DFT results

Cr2O(PO4) (C2/c) by HSE06 → net magnetic moment μ 0.00 μ_B/atom
Pt12Si5 (No. 87) by r²SCAN → net magnetic moment μ 0.00 μ_B/atom
MgSc2O (No. 166) by r²SCAN → net magnetic moment μ 0.00 μ_B/atom
CsLi2(OH)3 (P21/m) by r²SCAN → net magnetic moment μ 0.00 μ_B/atom